Computed values

We ran hybrid DFT (HSE06) on Pt$_2$CoMgB (P4/mmm) (remark: doubtful: the cell is unstable against strain in DFT) and found that its elastic tensor component C$_{11}$ is 393.8 GPa, its elastic tensor component C$_{12}$ is 111.5 GPa, its elastic tensor component C$_{13}$ is 103.0 GPa, its elastic tensor component C$_{33}$ is 323.9 GPa and its elastic tensor component C$_{44}$ is 74.38 GPa.
When CuNi$_5$Ge$_2$ (R-3m) is calculated with PET-OMat-S (machine-learned potential), the elastic tensor component C$_{11}$ is 267.6 GPa, the elastic tensor component C$_{12}$ is 152.8 GPa, the elastic tensor component C$_{13}$ is 115.2 GPa, the elastic tensor component C$_{33}$ is 299.3 GPa and the elastic tensor component C$_{44}$ is 22.47 GPa.